Computed values

We ran r²SCAN+rVV10 on Rb3U2NpS6 (C2/m) and found that its electrons per atom (filled shells, Rb 4p) is 6.0, its band centre from the Fermi level (filled shells, Rb 4p) is -12.51 eV, its electrons per atom (filled shells, U 6d) is 2.0, its electrons per atom (filled shells, U 5f) is 3.1, its band centre from the Fermi level (filled shells, U 5f) is -0.56 eV and its electrons per atom (filled shells, Np 6d) is 2.0.

When Fr2PdP (Amm2) is calculated with r²SCAN+rVV10, the mean Bader basin volume (Fr) is 40.8 Å³, the mean Bader basin volume (Pd) is 27.3 Å³ and the mean Bader basin volume (P) is 33.6 Å³.

We ran r²SCAN+rVV10 on LaScSb (P4/nmm) and found that its absorption of a small sphere in water (400 to 700 nm) is 15 μm²/μm³ and its absorption of a small sphere in water (700 to 1350 nm) is 7.7 μm²/μm³.

We ran r²SCAN+rVV10 on SnPO3F (P21/c) and found that its hole mass (at 3° from the normal to the ab plane) is 1.1 m_e, its hole mass (along b) is 1.2 m_e and its hole mass (at 3° from a) is 4.8 m_e.

We ran r²SCAN on Nb2Co3Ga2 (R3m) (remark: metallic, and in good metals electrons carry most of the heat) and found that its bulk over shear modulus is 1.96, its longitudinal sound speed is 6.07 km/s, its transverse sound speed is 3.35 km/s, its mean sound speed is 3.73 km/s, its Debye temperature is 461 K and its minimum lattice thermal conductivity is 1.2 W/(m K).

When Na2SrAsH (P4/mmm) is calculated with r²SCAN, the volume is 21.2 Å³/atom.

When CaNiSi (P21/c) is calculated with r²SCAN, the mean Bader charge (Ca) is 1.38 e, the mean Bader charge (Ni) is -0.93 e and the mean Bader charge (Si) is -0.45 e.

When Zr2TiIr3 (Immm) is calculated with r²SCAN, the quadrupole coupling size (Ti) is 11.7 MHz and the highest NQR line (Ti) is 2.29 MHz.